According to PET-MAD-S 1.6 (machine-learned potential), Mo2W [P-1] (ε_biax = +3% in the (010) plane) (remark: without LO-TO splitting) has a maximum zone-center phonon frequency (no LO-TO splitting) of 212 1/cm.

According to HISS, InRhO4 [P21/c] (remark: doubtful) has a calculated VBM–CBM gap of 1.06 eV.

At the optB88-vdW level, La4O [Pm-3m] shows a volume per atom of 27.9 Å3/atom.

At the r2SCAN meta-GGA level, ZnAg2SiO4 [I-42m] shows an average electron effective mass of 0.33 m₀.

At the GGA-PBEsol level, Cu2AgPd3 [P-3m1] shows a density of states N(E) averaged over approximately EF ± 0.2 eV of 0.484 states/eV per atom, a polycrystalline shear modulus in the Voigt-Reuss-Hill approximation of 63.77 GPa, a polycrystalline Young's modulus (Hill) of 170.7 GPa, an elastic constant C11 of 280.8 GPa, an elastic constant C12 of 125.0 GPa and an elastic constant C13 of 119.6 GPa.

At the GGA-PBEsol level, Al5P4Sb [I-4] shows a polycrystalline shear wave velocity of 3.798 km/s and a ΘD (elastic) of 449.9 K.

According to GGA-PBEsol, SrBaB2O5 [P1] has a volume per atom of 14.4 Å3/atom.

At the GGA-PBEsol level, TiAg2SeTe2 [Cmc21] (keeping the Ag2SnSeTe2 lattice) shows a min. optical phonon freq. at Γ (imag. as negative) of 26.27 1/cm.